Compound & Symmetry & Case & Theory & Remark & Result \\
\hline
trigonal LaHfNbO6 & P-31c & - & GGA-PBEsol & without LO-TO splitting & top optical phonon 708 cm⁻¹ \\
trigonal ordered Cd0.25Hg0.5Zn0.25Te & P3m1 & - & GGA-PBEsol & without LO-TO splitting & top optical phonon 176 cm⁻¹ \\
Sc3Se2S & Immm & - & HSE & without LO-TO splitting & top optical phonon 384 cm⁻¹ \\
tetragonal ScGeS & P4/nmm & - & r²SCAN & - & volume 18 Å³ per atom \\
tetragonal MgBeSi2As4 & I-4 & - & DFT-LDA & - & volume 21 Å³ per atom \\
cubic Sr2ScAuO6 & Fm-3m & - & GGA-PBEsol & - & static permittivity 33 \\
hexagonal CuAlS2 & P6_3/mmc & +1.2% uniaxial strain along [11-20] & r²SCAN & - & mean transverse strain -0.222 % \\
tetragonal ordered Mg0.5Zn0.5S & I-42d & +3% uniaxial strain along [110] & GGA-PBEsol & - & lowest optical phonon at the zone centre (negative if imaginary) 99.20 cm⁻¹ \\
WZnAl2 & I-4m2 & - & GGA-PBEsol & - & lowest optical phonon at the zone centre (negative if imaginary) 136.6 cm⁻¹ \\
rhombohedral In6AlAs6P & R3m & - & GGA-PBEsol & without LO-TO splitting & top optical phonon 417 cm⁻¹ \\
KScTe2 & P63/mmc & - & BEEF-vdW & - & energy of formation -1.3 eV per atom \\
trigonal ScAlWO6 & P312 & - & GGA-PBEsol & - & static permittivity 33 \\